Ba$_2$YInAg$_2$S$_2$Se$_4$ (No. 12) / HSE06 hybrid DFT (remark: doubtful: the cell and its end members may not have kept one structure) / energy of mixing from BaYAgSSe2 and BaInAgSSe2 in the Cmcm structure: 1.520 meV/atom